At the r²SCAN level, MnAgZn4 (P4/mmm) shows a K0 of 100 GPa.
According to r²SCAN, La4CuAu3 (Pmm2) has a K0 of 65 GPa.
According to r²SCAN, Sr2BiTaO6 (C2/m) has a K0 of 139 GPa.
According to r²SCAN+rVV10, Y4BiPSe2 (P2/m) has a K0 of 78 GPa.